Calculated properties

When Si: the Si(001) surface with 1 Si and 4 H added, structure 3cf9a2 is calculated with r2SCAN, the energy change from the start is -2.26 eV.